DFT results

- Al2CS (space group I-42d), substitutional Er impurity at the Al site (ErAl): r2SCAN with HSE06 band edges N_unpaired (excluding 4f, q = +2) 0.00, N_unpaired (excluding 4f, q = +1) 1, N_unpaired (excluding 4f, q = 0) 0.00
- Sr2Hf3O8 (space group C2/m), substitutional Tm impurity at the Sr site (TmSr): r2SCAN with HSE06 band edges (remark: further charges may be stable) N_unpaired (excluding 4f, q = +1) 0.00, N_unpaired (excluding 4f, q = 0) 1
- CrVO4-type InPO4 (space group Cmcm), Nd on In's site: r2SCAN with HSE06 band edges N_unpaired (excluding 4f, q = +1) 1, N_unpaired (excluding 4f, q = 0) 0.00
- CsTbZnSe3 (space group Cmcm), Tb vacancy (VTb): r2SCAN+rVV10 with HSE06 band edges (remark: further charges may be stable) N_unpaired (excluding 4f, q = +1) 0.00, N_unpaired (excluding 4f, q = -1) 0.00, N_unpaired (excluding 4f, q = -2) 1, N_unpaired (excluding 4f, q = -3) 0.00
- α-CaSiN2, substitutional Tb impurity at the Ca site (TbCa), Wyckoff 8c, x = 0.15, y = 0.23, z = 0.19: r2SCAN with HSE06 band edges (remark: further charges may be stable) N_unpaired (excluding 4f, q = +1) 0.00, N_unpaired (excluding 4f, q = 0) 1
- Na6MgS4 (space group P63mc), substitutional Pm impurity at the Na site (PmNa), Wyckoff 6c, x = 0.47, y = 0.53, z = 0.33: r2SCAN with HSE06 band edges (remark: further charges may be stable) N_unpaired (excluding 4f, q = +2) 0.00, N_unpaired (excluding 4f, q = +1) 1
- Ruddlesden–Popper Nd2Ti2O5S2, substitutional Mg impurity at the Nd site (MgNd): r2SCAN with HSE06 band edges (remark: further charges may be stable) N_unpaired (excluding 4f, q = 0) 1, N_unpaired (excluding 4f, q = -1) 0.00
- RbTmO2 (space group R-3m), Rb on Tm's site: r2SCAN with HSE06 band edges (remark: further charges may be stable) N_unpaired (excluding 4f, q = -1) 1, N_unpaired (excluding 4f, q = -2) 0.00